First-principles data

baddeleyite (zirconium(IV) oxide), carbon–titanium complex (C$_{O}$–Ti$_{Zr}$), charge +1, spin 1/2, on the O site with 3 Zr at a mean 2.09 Å, about C1 symmetry, nucleus: Ti with 1 C at 1.97 Å and 6 O at 1.98 to 2.28 Å, part of the defect, 1.97 Å from the atom with the most spin; PBEsol on HSE06 geometries (remark: this charge is never the stable one); net spin on the atom (in its Voronoi cell) 0.138 electrons